Calculated properties

Within r2SCAN + SOC + Boltzmann transport with a constant mean free path, PtCaSi (space group P21/c, No. 14) (r2SCAN structure, axes b < a < c) (remark: not checked against measurements) is found to have a transverse Lorentz-force magnetoresistance Δρ/ρ (mean over three axes, B × MFP = 100 T nm) of 1.4 %, a transverse Lorentz-force magnetoresistance Δρ/ρ (mean over three axes, B × MFP = 1000 T nm) of 59 %, an ordinary (orbital) longitudinal magnetoresistance averaged over three axes at a field–mean-free-path product of 100 T nm of 0.47 % and an ordinary (orbital) longitudinal magnetoresistance averaged over three axes at a field–mean-free-path product of 1000 T nm of 12 %.